1. intermetallic Hg2Cd (space group I4/mmm, No. 139): GGA-PBE (remark: without LO-TO splitting) top zone-centre optical mode 67 cm^-1
2. intermetallic Ru3Ir2Co (space group P-3m1, No. 164): PET-OMat-S (machine-learned potential) (remark: without LO-TO splitting) top zone-centre optical mode 242 cm^-1
3. Cu2GaAlO4 (space group P-3m1), +3.6% biaxial strain in the (10-10) plane, other dimensions held: GGA-PBEsol (remark: without LO-TO splitting) top zone-centre optical mode 705 cm^-1
4. intermetallic NbMnCoAl (space group F-43m, No. 216), ε_biax = -0.5% in the (001) plane: PW91 (remark: without LO-TO splitting) top zone-centre optical mode 326 cm^-1
5. intermetallic WNi2Al (space group Fm-3m, No. 225), 12 GPa: EAM (force field) (remark: without LO-TO splitting) top zone-centre optical mode 319 cm^-1
6. MnCd3As2I2 (space group P3m1, No. 156): MACE-MPA-0 (machine-learned potential) (remark: without LO-TO splitting) top zone-centre optical mode 253 cm^-1
7. intermetallic YGa2 (space group P6/mmm, No. 191), uniaxial [0001] strain of +3%: DFT-LDA (remark: without LO-TO splitting) top zone-centre optical mode 289 cm^-1
8. intermetallic WAl2 (space group Fm-3m, No. 225), lattice fixed to that of TaAl2: PET-OMat-S (machine-learned potential) (remark: without LO-TO splitting) top zone-centre optical mode 229 cm^-1
9. antifluorite Li2Te, -4.5% [001] uniaxial strain, lateral dimensions fixed: GGA-PBEsol (remark: without LO-TO splitting) top zone-centre optical mode 344 cm^-1
10. intermetallic TaCu (space group P4/mmm, No. 123): GGA-PBE (remark: without LO-TO splitting) top zone-centre optical mode 206 cm^-1
11. stibiocolumbite (SbNbO4), (001) plane strained biaxially by +1%, remaining dimensions unchanged: r²SCAN (remark: without LO-TO splitting) top zone-centre optical mode 901 cm^-1
12. SnSi5C4Ge2 (space group P3m1, No. 156): PET-MAD-S 1.6 (machine-learned potential) (remark: without LO-TO splitting) top zone-centre optical mode 873 cm^-1